Computed values

[PBE+D3(BJ)] PdPbBi [I4mm]: mean atomic volume = 24.0 A^3/atom
[PET-MAD-S 1.6 (machine-learned potential)] ZrSi3Ge4 [Pm, no. 6]: mean atomic volume = 19.4 A^3/atom
[SevenNet-l3i5 (machine-learned potential)] Ge2ZrNbO6 [Pmm2, no. 25]: mean atomic volume = 14.4 A^3/atom
[LDA] ScCdInO4 [R3m], at 10 GPa: mean atomic volume = 12.5 A^3/atom